Calculated properties

Q: What does PBEsol give for a S substitutional on N (SN) in β-gallium mononitride (sublattice concentration 1/16)?
A: The lattice constant a is 4.563 Å, the mean dopant–neighbour distance over the 4 closest atoms is 2.293 Å and the ΔV/V (per-atom volumes) is 4.516 %.

Task: estimate the r2SCAN result for ordered Ge0.5Si0.5O2 (C2) (remark: doubtful: it includes the strain energy of another functional's geometry).
Answer: enthalpy of formation -2.4 eV/atom

Task: estimate the rVV10 result for a neutral Pd-site vacancy (VPd) in orthorhombic palladium diselenide (Pbca) (supercell size: 24 atoms, chemical potential limit: Se-rich).
Answer: formation energy 0.1 eV

Task: estimate the PET-OMat-S (machine-learned potential) result for a (100)-oriented surface of ordered PtGe0.5Si0.5 (Pmma) (film 9.8 angstroms in thickness).
Answer: surface energy γ 0.5 J/m^2